Simulation summary

LuInGaAlO6 (space group Cm) by r2SCAN (remark: doubtful: it includes the strain energy of another functional's geometry) → mixing energy relative to In2GaAlO6 and Lu2GaAlO6 in the Cm structure -2.954 meV atom⁻¹